DFT results

trigonal MoBe35O36 (space group P3m1, No. 156) | r²SCAN0 (remark: the magnetic order is undecided) | maximum atomic magnetic moment μ_max 1.92 Bohr magnetons | magnetization 0.09 T
cubic Ni4Cu3YO12 (space group Im-3, No. 204) | r2SCAN | maximum atomic magnetic moment μ_max 0.90 Bohr magnetons | magnetization 0.25 T | abs(P(EF)) 100 % | energetic preference for ferromagnetism over the lowest-lying alternative ordering 61 meV per magnetic atom
monoclinic CuC6O4N6H4 (space group C2/m, No. 12) | r²SCAN+rVV10 | maximum atomic magnetic moment μ_max 0.65 Bohr magnetons | magnetization 0.00 T | energetic preference for ferromagnetism over the lowest-lying alternative ordering -18 meV per magnetic atom
triclinic IrSn11Sr4O16 (space group P1, No. 1) | r2SCAN (remark: the magnetic order is undecided) | maximum atomic magnetic moment μ_max 0.47 Bohr magnetons | magnetization 0.02 T | energetic preference for ferromagnetism over the lowest-lying alternative ordering 0.0 meV per magnetic atom